Simulation summary

Within r²SCAN, tetragonal Pt₅Ba₂Si in No. 107 is found to have an intraband plasma frequency of 4.22 eV, an RMS Fermi velocity of 6.84 ×10⁵ m/s, a ρ0 × λ of 19.9 ×10⁻¹⁶ Ω m², a minimum unscreened plasma frequency of 2.24 eV, a maximum plasma energy ħω_p of 4.93 eV and an electrical resistivity times electron mean free path (ρ·λ) for transport along the best axis of 14.9 ×10⁻¹⁶ Ω m².